DFT results

## pristine W(110), tricarbonyl(cycloheptatriene)molybdenum adsorbed on a full inhibitor layer of pyridine (bound by pyridine → C5H4N* + ½ H2; 4.7 per nm²), less one molecule per cell,, surface cell area 1.48 nm²
rev-vdW-DF2//r2SCAN+rVV10 results
remark: not checked against measurements
energy change on adsorption of the intact molecule (negative if bound): -0.94 eV

## surface-hydroxylated (-111)-oriented monoclinic HfO2 carrying 2.3 terminally bound and 2.3 bridged OH per nm², reaction Ru(tmm)(CO)3 → RuC7H6O3* (in which the surface's O-H bond parts; Ru(tmm)(CO)3 = tricarbonyl(trimethylenemethane)ruthenium) at a full inhibitor layer of (dimethylamino)trimethylsilane (bound by SiMe3(NMe2) + H* → SiC3H9* + C2H7N; 3.1 per nm²), surface cell area 1.31 nm²
rev-vdW-DF2//r2SCAN+rVV10 results
remark: not checked against measurements; other bonds change too
reaction energy from the separated reactants to the adsorbed products: 3.02 eV

## pristine Cu(111), reaction [C7H5O2]* + HfCl4 → Cl* + [C7H5O2]HfCl3* at a full inhibitor layer of benzoic acid (bound by PhCOOH → C7H5O2* + ½ H2; 5.4 per nm²), surface cell area 1.48 nm²
optB88-vdW//r2SCAN+rVV10 results
remark: not checked against measurements; an inhibitor lifts off the surface, over an unknown barrier; from a constrained structure, not a true saddle; includes a rearrangement of the surface; the top may be a constrained point on the way into the layer
transition-state energy referenced to the reactants at infinite separation: 1.36 eV

## amorphous SiO2 surface with an OH density of 4.1 nm⁻², triisobutylaluminium adsorbed on a full inhibitor layer of (dimethylamino)trimethylsilane (bound by SiMe3(NMe2) + H* → SiC3H9* + C2H7N; 2.8 per nm²), surface cell area 1.45 nm²
transition-state theory on r2SCAN+rVV10 results
remark: not checked against measurements; one patch of a glass that a learned potential made; the slab has a lower form; with estimated vibrations
log10 of the first-order rate constant for molecular desorption in s⁻¹ at 150 °C: 12.4

## pristine Ru(0001), reaction imidazole → C3H3N2* + H* (by C-H scission), 1.01 nm² supercell, gas pressure 10 Pa
transition-state theory on rev-vdW-DF2//r2SCAN+rVV10 results
remark: this method missed its lab check on sticking probabilities; a lower path may exist; assumes that the H is carried off
log₁₀ of the net reaction rate per surface site (s⁻¹) at 150 °C, side reactions ignored: 4.5
log₁₀ of the net reaction rate per surface site (s⁻¹) at 250 °C, side reactions ignored: 4.4
log₁₀ of the net reaction rate per surface site (s⁻¹) at 350 °C, side reactions ignored: 4.4
log₁₀ of the net reaction rate per surface site (s⁻¹) at 450 °C, side reactions ignored: 4.4

## bare TiN(100), reaction Ru(cymene)(chd) → Ru(chd)* + cymene* (Ru(cymene)(chd) = (1,3-cyclohexadiene)(p-cymene)ruthenium) at a full inhibitor layer of bis(dimethylamino)dimethylsilane (bound by SiMe2(NMe2)2 → SiC4H12N* + C2H6N*; 1.1 per nm²), 1.78 nm² cell, gas at 10 Pa
transition-state theory on r2SCAN+rVV10 results
remark: not checked against measurements; from a constrained structure, not a true saddle; its electronic state is in doubt; with estimated vibrations
log10 of the pre-exponential factor for the reaction from the adsorbed state in s⁻¹ at 250 °C: 12.6
log10 k_fwd (k_fwd in s⁻¹, adsorbed reactant) at 250 °C: -35.3